Calculated properties

- ordinary Si-O bond near the interface of HfO2 with Si(001), 0.4 Å into the Si from interface 1, the upper (001) face of Si against HfO2, total charge 0, reaction: Si-O + H2 → Si-H + H-O: HSE06 + transition-state theory with a kT/h prefactor (remark: one path at one site in one model; not checked against measurements) log10 of the zero-point-energy-corrected forward reaction frequency in Hz (s⁻¹) at 125 °C -14.4, log10 of the zero-point-energy-corrected forward reaction frequency in Hz (s⁻¹) at 400 °C -3.0
- amorphous oxide of Ga and Zn in the atomic ratio 2:1, O atom (bonded to 2 Ga and 2 Zn; to 2 Ga and 1 Zn without the defect; 2.57 Å from the defect) at an O vacancy with one H 3.6 Å away (charge -1; as H on metal; the missing O was bonded to 2 Ga and 1 Zn; the metals nearest to the vacant site are Ga at 1.5 Å, Ga at 1.6 Å, Zn at 2.1 Å, Ga at 3.2 Å and Ga at 3.2 Å): HSE06 on r2SCAN geometries (remark: such values missed their lab check; a learned potential made the glass; metals trap two of the electrons; includes a lasting rearrangement of the glass) electric quadrupole coupling constant C_Q of the O-17 nucleus 5.03 MHz
- 2H-MoSe2, Pb_Mo center: r2SCAN+rVV10 (remark: the spin is unsure) unpaired electron count at charge +1 1, unpaired electron count at charge 0 2, unpaired electron count at charge -1 1, unpaired electron count at charge -2 0.0, Pb local moment for q = +1 (PAW sphere) 0.01 μB, Pb local moment for q = 0 (PAW sphere) 0.01 μB
- gaseous OsI3, name: osmium triiodide: binary-encounter-Bethe (BEB) theory on G0W0 levels//ωB97X-D3(BJ) (remark: not checked against measurements) total ionization cross section at an incident electron energy of 70 eV 22.7 Å², total ionization cross section at an incident electron energy of 100 eV 20.9 Å², total ionization cross section at an incident electron energy of 200 eV 15.4 Å², total ionization cross section at an incident electron energy of 500 eV 8.57 Å², total ionization cross section at an incident electron energy of 1000 eV 5.08 Å²
- AlBrI3* dissociation to AlBrI2* + I* on the (110) face of Al-terminated D0₂₃ (ZrAl3-type) ZrAl3: r2SCAN+rVV10//rev-vdW-DF2 (remark: this method puts whole depositions too far uphill) energy of reaction with all species adsorbed separately -1.40 eV
- solid B3S3Br3 (SMILES BrB1SB(Br)SB(Br)S1), molecular solid crystallizing in P21/c, primitive cell containing 4 formula units: rev-vdW-DF2 (remark: this method missed its lab check on differences between like compounds; this functional's sublimation energies depend on the pseudopotentials) electronic sublimation energy (no vibrational corrections) 96.5 kJ mol⁻¹, latent heat of sublimation at 298 K 91.9 kJ mol⁻¹, negative of the intermolecular contribution to the lattice energy (−U_inter) 96.7 kJ mol⁻¹, energy of the gas-phase optimised molecule relative to the isolated molecule in its crystal conformation -0.2 kJ mol⁻¹
- AlEt3 adsorbed on hydroxylated bixbyite In2O3(111), with 3.4 bridging OH per nm², non-dissociative adsorption, θ = 0.56 nm⁻²: r2SCAN+rVV10 (remark: at best metastable, as a reacted form is lower in r2SCAN+rVV10) shortest interfacial Al-O bond, adsorbate Al to substrate O 1.86 Å, largest adsorption-induced change in Al-C bond length 0.090 Å
- gaseous BOCl, name: chlorooxoboron: binary-encounter-Bethe (BEB) theory on G0W0 levels//ωB97X-D3(BJ) (remark: not checked against measurements) total ionization cross section at an incident electron energy of 200 eV 4.83 Å², total ionization cross section at an incident electron energy of 500 eV 2.90 Å², total ionization cross section at an incident electron energy of 1000 eV 1.77 Å²
- polar orthorhombic (Pca21) Hf0.5Zr0.5O2 with Pr on 18.8% of the cation sites and compensating vacancies on 4.69% of the O sites, stress-free, one quasi-random Hf13Zr13Pr6O61 cell: r2SCAN+rVV10 (remark: the polar phase is strongly distorted) effective coordination number (ECN) of O 3.3, average length of bonds to O 2.160 Å
- homogeneous gas-phase protolytic reaction between SiClI(CH3)2 and HI producing SiClI2CH3 and CH4: PBE0-D3(BJ)//ωB97X-D3(BJ) (remark: the same calculation in ωB97M-V missed its lab check on activation energies) ΔH‡(298 K) relative to separated reactants on the singlet surface 164.3 kJ mol⁻¹
- wurtzite GaN [P63mc], As on N's site next to B on Ga's site, charge +1, Cs symmetry, local vibrational mode: the 4th highest of 7, mostly of atoms other than the defect's B, in a phonon gap: r2SCAN fraction of the mode's kinetic energy on an N atom 1.58 Å from the defect's B (larger fraction of 2 such atoms) 0.45, mode kinetic energy fraction on N at 1.58 Å from the defect B atom (lower value of 2 such neighbors) 0.27, mode kinetic energy fraction on N at 1.57 Å from the defect's B 0.05, fraction of the mode's kinetic energy localized on the defect's B atom 0.04
- zincblende SiGe, P_Ge–Sb_Si center, an ordered alloy, charge +1, spin 1/2, about C3v symmetry, nucleus: Si with 4 Ge at 2.40 Å, 5.83 Å from the atom with the most spin, mean of 3 alike: PBEsol on HSE06 geometries (remark: the isotropic part lacks core polarization) ²⁹Si a_iso -26.2 MHz, silicon-29 dipolar hyperfine coupling constant (A∥ − A_iso)/2 -1.00 MHz